Ba2ZnS3 (No. 62) by r2SCAN + SOC => spin-splitting energy ΔE (VB) 0.00 meV, valence-band spin-splitting constant 0.00 eV Å, conduction band spin-splitting energy 0.00 meV, conduction band spin splitting parameter αc 0.00 eV Å
Ta5Fe4Ru (P4/mmm) by r2SCAN => Vzz(Ru) -0.80 ×10²¹ V/m², ruthenium electric field gradient (EFG) asymmetry parameter 0.00, Ru quadrupolar coupling constant CQ (absolute value) 8.89 MHz, highest NQR transition frequency for Ru 2.67 MHz
Sr2NiNbO6 (No. 87) by r2SCAN+U => D(EF) 0.092 per eV per atom
CsCr3S5 (C2/m) by r2SCAN => Nv at 300 K 1.9e+20 per cm³, ΔE to next VB (same spin) 0.07 eV, magnitude of the VBM offset between spin channels 0.23 eV